Calculated properties

| Crystal | Symmetry | Case | Functional | Near-Fermi-level density of states (DOS, window half-width ≈ 0.4 eV) [states/eV per atom] | Electron spin polarization in an energy window around EF [%] | Maximum spin magnetic moment on a single atom [μB] |
|---|---|---|---|---|---|---|
| NiVO4 | P2/c, no. 13 | at p = 4.5 GPa | WC | 0.415 | 39.86 | 0.681 |